DFT results

BiSb (R3m, no. 160) by PBE0@PBE → calculated band gap Eg 0.52 eV
WGeSi (I4mm) by optB86b-vdW (remark: doubtful: it includes the strain energy of another functional's geometry) → formation energy -0.10 eV per atom